Relaxed structures from a DFT study of these cases:
- the etch step (*Ge)2(*GeI)GeI + F2(g) → (*Ge)2GeIF + *GeIF (F2 breaking the Ge-Ge dimer bond) on Ge(100)-(2×1), with one I on each dimer atom
- the etch step F2(g) → F (on a further I) + F (on a further I), with none of the surface's bonds parted, and I-I formed (the first reaction of F2 near the Ge-Ge dimer bond of (*Ge)2(*GeI)GeI) on Ge(100)-(2×1), with one I on each dimer atom

They can include metastable forms, forms that only their symmetry keeps from distorting, and reference structures, such as a clean host or a free molecule. Many lattices were held, and may come from another functional. Learned potentials proposed many of the starting structures, and made any amorphous part.

A slab (56 Ge, 16 H and 8 I atoms), relaxed in r2SCAN+rVV10 with the first 32 atoms held:
80
Lattice="11.3135 0 0 0 11.3135 0 0 0 25" pbc="T T F"
H 3.677 0.849 6.007
H 9.331 0.846 6
H 4.808 1.98 6.007
H 10.467 1.982 6
H 0.846 3.674 6
H 6.505 3.677 6.007
H 1.982 4.811 6
H 7.637 4.808 6.007
H 3.674 6.503 6
H 9.334 6.505 6.007
H 4.811 7.639 6
H 10.465 7.637 6.007
H 0.849 9.334 6.007
H 6.503 9.331 6
H 1.98 10.465 6.007
H 7.639 10.467 6
Ge 2.828 0 6.937
Ge 8.485 0 6.937
Ge 0 2.828 6.937
Ge 5.657 2.828 6.937
Ge 2.828 5.657 6.937
Ge 8.485 5.657 6.937
Ge 0 8.485 6.937
Ge 5.657 8.485 6.937
Ge 1.414 1.414 8.352
Ge 7.071 1.414 8.352
Ge 4.243 4.243 8.352
Ge 9.899 4.243 8.352
Ge 1.414 7.071 8.352
Ge 7.071 7.071 8.352
Ge 4.243 9.899 8.352
Ge 9.899 9.899 8.352
Ge 11.295 0.018 9.753
Ge 8.507 2.805 9.774
Ge 2.805 2.852 9.774
Ge 0.02 5.636 9.754
Ge 5.638 5.676 9.753
Ge 2.852 8.459 9.773
Ge 8.465 8.507 9.771
Ge 5.678 11.292 9.753
Ge 4.249 1.405 11.099
Ge 7.064 4.249 11.102
Ge 9.907 7.065 11.1
Ge 1.405 9.902 11.101
Ge 9.913 1.402 11.257
Ge 1.399 4.253 11.259
Ge 4.254 7.056 11.257
Ge 7.062 9.908 11.257
Ge 5.653 2.83 12.476
Ge 8.486 5.658 12.476
Ge 11.308 8.489 12.482
Ge 2.826 11.311 12.475
Ge 8.485 0 12.719
Ge 11.311 2.828 12.722
Ge 2.826 5.656 12.719
Ge 5.653 8.484 12.717
Ge 1.502 1.368 14.03
Ge 7.026 1.506 14.024
Ge 4.278 4.149 14.028
Ge 9.802 4.283 14.028
Ge 7.158 7.028 14.027
Ge 1.367 7.16 14.029
Ge 9.936 9.809 14.036
Ge 4.148 9.939 14.026
Ge 5.181 0.472 15.22
Ge 6.121 5.185 15.22
Ge 10.833 6.13 15.224
Ge 0.466 10.842 15.237
Ge 7.901 3.406 15.346
Ge 2.249 9.06 15.35
Ge 3.401 2.251 15.351
Ge 9.053 7.91 15.357
I 10.924 0.406 17.439
I 0.413 5.24 17.405
I 5.249 6.069 17.409
I 6.069 10.892 17.402
I 8.16 3.139 17.843
I 2.511 8.798 17.848
I 3.163 2.513 17.852
I 8.808 8.16 17.861

A slab (2 F, 56 Ge, 16 H and 8 I atoms), relaxed in r2SCAN+rVV10 with the first 32 atoms held:
82
Lattice="11.3135 0 0 0 11.3135 0 0 0 25" pbc="T T F"
H 3.677 0.849 6.007
H 9.331 0.846 6
H 4.808 1.98 6.007
H 10.467 1.982 6
H 0.846 3.674 6
H 6.505 3.677 6.007
H 1.982 4.811 6
H 7.637 4.808 6.007
H 3.674 6.503 6
H 9.334 6.505 6.007
H 4.811 7.639 6
H 10.465 7.637 6.007
H 0.849 9.334 6.007
H 6.503 9.331 6
H 1.98 10.465 6.007
H 7.639 10.467 6
Ge 2.828 0 6.937
Ge 8.485 0 6.937
Ge 0 2.828 6.937
Ge 5.657 2.828 6.937
Ge 2.828 5.657 6.937
Ge 8.485 5.657 6.937
Ge 0 8.485 6.937
Ge 5.657 8.485 6.937
Ge 1.414 1.414 8.352
Ge 7.071 1.414 8.352
Ge 4.243 4.243 8.352
Ge 9.899 4.243 8.352
Ge 1.414 7.071 8.352
Ge 7.071 7.071 8.352
Ge 4.243 9.899 8.352
Ge 9.899 9.899 8.352
Ge 5.662 0.013 9.735
Ge 11.294 0.021 9.755
Ge 2.815 2.849 9.798
Ge 8.508 2.809 9.768
Ge 0.016 5.634 9.759
Ge 5.636 5.672 9.763
Ge 2.851 8.461 9.756
Ge 8.474 8.477 9.775
Ge 7.071 4.244 11.113
Ge 9.891 7.015 11.145
Ge 1.417 9.9 11.085
Ge 4.291 1.434 11.152
Ge 9.912 1.419 11.249
Ge 4.235 7.062 11.246
Ge 7.048 9.928 11.17
Ge 1.392 4.262 11.273
Ge 2.829 0.007 12.463
Ge 0.037 8.442 12.456
Ge 5.76 2.816 12.569
Ge 8.436 5.625 12.565
Ge 5.606 8.579 12.624
Ge 8.496 11.261 12.635
Ge 11.26 2.871 12.738
Ge 2.846 5.647 12.736
Ge 7.142 7.226 13.93
Ge 9.974 9.81 13.929
Ge 1.51 1.421 13.96
Ge 4.093 9.924 14.045
Ge 7.073 1.316 14.07
Ge 4.346 4.171 14.059
Ge 1.345 7.114 14.066
Ge 9.711 4.217 14.17
Ge 0.465 10.883 15.107
Ge 5.118 0.447 15.242
Ge 3.387 2.278 15.319
Ge 5.861 5.69 15.276
Ge 10.767 6.133 15.259
Ge 9.053 7.988 15.294
Ge 2.171 9.07 15.357
Ge 8.019 2.967 15.697
F 6.192 3.208 15.941
F 7.532 5.167 15.908
I 10.679 0.577 17.141
I 4.744 6.51 17.336
I 5.873 11.088 17.542
I 0.264 5.541 17.565
I 2.972 2.625 17.776
I 8.626 8.321 17.753
I 2.25 9.137 17.899
I 8.366 3.048 18.217

A slab (56 Ge, 16 H and 8 I atoms), relaxed in r2SCAN+rVV10 with the first 32 atoms held:
80
Lattice="11.3135 0 0 0 11.3135 0 0 0 27.5" pbc="T T F"
H 3.677 0.849 6.007
H 9.331 0.846 6
H 4.808 1.98 6.007
H 10.467 1.982 6
H 0.846 3.674 6
H 6.505 3.677 6.007
H 1.982 4.811 6
H 7.637 4.808 6.007
H 3.674 6.503 6
H 9.334 6.505 6.007
H 4.811 7.639 6
H 10.465 7.637 6.007
H 0.849 9.334 6.007
H 6.503 9.331 6
H 1.98 10.465 6.007
H 7.639 10.467 6
Ge 2.828 0 6.937
Ge 8.485 0 6.937
Ge 0 2.828 6.937
Ge 5.657 2.828 6.937
Ge 2.828 5.657 6.937
Ge 8.485 5.657 6.937
Ge 0 8.485 6.937
Ge 5.657 8.485 6.937
Ge 1.414 1.414 8.352
Ge 7.071 1.414 8.352
Ge 4.243 4.243 8.352
Ge 9.899 4.243 8.352
Ge 1.414 7.071 8.352
Ge 7.071 7.071 8.352
Ge 4.243 9.899 8.352
Ge 9.899 9.899 8.352
Ge 11.293 0.02 9.754
Ge 2.81 2.849 9.774
Ge 8.505 2.809 9.771
Ge 0.021 5.635 9.754
Ge 5.636 5.679 9.752
Ge 2.848 8.464 9.772
Ge 8.465 8.507 9.772
Ge 5.678 11.293 9.753
Ge 4.253 1.405 11.102
Ge 7.064 4.253 11.1
Ge 9.908 7.063 11.098
Ge 1.402 9.904 11.102
Ge 9.91 1.404 11.256
Ge 1.404 4.253 11.256
Ge 4.253 7.061 11.256
Ge 7.059 9.908 11.259
Ge 5.66 2.829 12.476
Ge 8.488 5.658 12.478
Ge 0.001 8.481 12.481
Ge 2.83 11.31 12.476
Ge 0.001 2.827 12.718
Ge 2.831 5.656 12.718
Ge 5.655 8.483 12.719
Ge 8.487 11.312 12.718
Ge 1.509 1.373 14.028
Ge 7.034 1.505 14.025
Ge 4.289 4.153 14.027
Ge 9.809 4.283 14.028
Ge 7.163 7.03 14.03
Ge 1.374 7.158 14.033
Ge 9.945 9.808 14.03
Ge 4.153 9.94 14.03
Ge 5.19 0.472 15.223
Ge 6.129 5.187 15.227
Ge 10.84 6.128 15.23
Ge 0.472 10.844 15.23
Ge 3.41 2.253 15.345
Ge 7.908 3.406 15.346
Ge 2.252 9.061 15.35
Ge 9.061 7.912 15.354
I 10.919 0.401 17.431
I 0.39 5.244 17.424
I 5.244 6.064 17.412
I 6.061 10.9 17.414
I 3.148 2.511 17.843
I 8.161 3.135 17.845
I 2.508 8.796 17.849
I 8.799 8.164 17.855

A slab (2 F, 56 Ge, 16 H and 8 I atoms), relaxed in r2SCAN+rVV10 with the first 32 atoms held:
82
Lattice="11.3135 0 0 0 11.3135 0 0 0 27.5" pbc="T T F"
H 3.677 0.849 6.007
H 9.331 0.846 6
H 4.808 1.98 6.007
H 10.467 1.982 6
H 0.846 3.674 6
H 6.505 3.677 6.007
H 1.982 4.811 6
H 7.637 4.808 6.007
H 3.674 6.503 6
H 9.334 6.505 6.007
H 4.811 7.639 6
H 10.465 7.637 6.007
H 0.849 9.334 6.007
H 6.503 9.331 6
H 1.98 10.465 6.007
H 7.639 10.467 6
Ge 2.828 0 6.937
Ge 8.485 0 6.937
Ge 0 2.828 6.937
Ge 5.657 2.828 6.937
Ge 2.828 5.657 6.937
Ge 8.485 5.657 6.937
Ge 0 8.485 6.937
Ge 5.657 8.485 6.937
Ge 1.414 1.414 8.352
Ge 7.071 1.414 8.352
Ge 4.243 4.243 8.352
Ge 9.899 4.243 8.352
Ge 1.414 7.071 8.352
Ge 7.071 7.071 8.352
Ge 4.243 9.899 8.352
Ge 9.899 9.899 8.352
Ge 11.291 0.019 9.764
Ge 2.813 2.848 9.761
Ge 8.504 2.808 9.76
Ge 0.018 5.639 9.766
Ge 5.639 5.68 9.763
Ge 2.844 8.466 9.76
Ge 8.463 8.508 9.765
Ge 5.679 11.291 9.765
Ge 4.237 1.407 11.101
Ge 7.063 4.232 11.101
Ge 9.895 7.077 11.108
Ge 1.414 9.897 11.105
Ge 1.421 4.246 11.25
Ge 4.249 7.085 11.248
Ge 9.888 1.412 11.251
Ge 7.076 9.9 11.264
Ge 5.654 2.817 12.48
Ge 8.475 5.657 12.478
Ge 11.305 8.489 12.498
Ge 2.834 11.3 12.481
Ge 0.027 2.801 12.689
Ge 2.848 5.667 12.699
Ge 5.638 8.51 12.726
Ge 8.487 11.309 12.732
Ge 1.448 1.291 14.011
Ge 6.989 1.469 14.041
Ge 4.316 4.188 14.017
Ge 9.844 4.264 13.986
Ge 7.09 6.998 14.034
Ge 1.436 7.193 14.024
Ge 4.173 9.985 14.068
Ge 10.075 9.959 14.068
Ge 10.833 6.191 15.143
Ge 9.069 7.959 15.072
Ge 3.281 2.331 15.231
Ge 5.106 0.574 15.344
Ge 8 3.332 15.27
Ge 6.191 5.086 15.317
Ge 2.265 9.114 15.32
Ge 0.485 10.914 15.569
F 6.693 8.477 17.112
I 2.213 2.861 17.476
I 8.89 2.819 17.562
I 3.121 8.435 17.597
I 5.487 5.231 17.737
I 8.426 7.68 17.655
I 5.728 0.274 17.76
I 11.079 6.277 17.786
I 10.786 10.653 17.981
F 9.756 10.089 19.721

A slab (2 F, 56 Ge, 16 H and 8 I atoms), relaxed in r2SCAN+rVV10 with the first 32 atoms held:
82
Lattice="11.3135 0 0 0 11.3135 0 0 0 25" pbc="T T F"
H 3.677 0.849 6.007
H 9.331 0.846 6
H 4.808 1.98 6.007
H 10.467 1.982 6
H 0.846 3.674 6
H 6.505 3.677 6.007
H 1.982 4.811 6
H 7.637 4.808 6.007
H 3.674 6.503 6
H 9.334 6.505 6.007
H 4.811 7.639 6
H 10.465 7.637 6.007
H 0.849 9.334 6.007
H 6.503 9.331 6
H 1.98 10.465 6.007
H 7.639 10.467 6
Ge 2.828 0 6.937
Ge 8.485 0 6.937
Ge 0 2.828 6.937
Ge 5.657 2.828 6.937
Ge 2.828 5.657 6.937
Ge 8.485 5.657 6.937
Ge 0 8.485 6.937
Ge 5.657 8.485 6.937
Ge 1.414 1.414 8.352
Ge 7.071 1.414 8.352
Ge 4.243 4.243 8.352
Ge 9.899 4.243 8.352
Ge 1.414 7.071 8.352
Ge 7.071 7.071 8.352
Ge 4.243 9.899 8.352
Ge 9.899 9.899 8.352
Ge 5.66 0.006 9.733
Ge 0.007 5.647 9.748
Ge 11.293 0.019 9.758
Ge 8.501 2.814 9.771
Ge 2.827 2.853 9.782
Ge 5.639 5.671 9.782
Ge 2.857 8.456 9.762
Ge 8.465 8.479 9.773
Ge 4.295 1.438 11.136
Ge 7.066 4.229 11.142
Ge 9.87 7.009 11.14
Ge 1.411 9.887 11.086
Ge 9.903 1.42 11.247
Ge 1.437 4.308 11.227
Ge 7.019 9.901 11.179
Ge 4.239 7.069 11.276
Ge 0.019 8.428 12.448
Ge 2.855 11.305 12.435
Ge 5.709 2.828 12.591
Ge 0.041 2.883 12.639
Ge 8.449 5.607 12.585
Ge 8.455 11.252 12.613
Ge 5.621 8.548 12.697
Ge 2.828 5.681 12.777
Ge 1.545 1.435 13.89
Ge 9.929 9.796 13.882
Ge 7.052 1.317 14.049
Ge 7.128 7.137 14.01
Ge 4.324 4.207 14.105
Ge 9.941 4.28 14.071
Ge 1.352 7.197 14.113
Ge 4.101 9.972 14.077
F 7.095 4.11 14.894
Ge 0.396 10.961 14.999
Ge 5.121 0.483 15.307
Ge 3.367 2.304 15.321
Ge 10.797 6.194 15.323
Ge 9.029 8.004 15.31
Ge 8.4 2.863 15.425
Ge 5.752 5.739 15.44
Ge 2.112 9.198 15.382
F 6.818 5.592 16.839
I 10.489 0.869 16.891
I 3.984 6.843 16.892
I 5.58 10.963 17.631
I 11.306 5.47 17.676
I 8.632 8.526 17.734
I 2.896 2.712 17.762
I 7.863 2.975 17.905
I 1.785 9.337 17.935
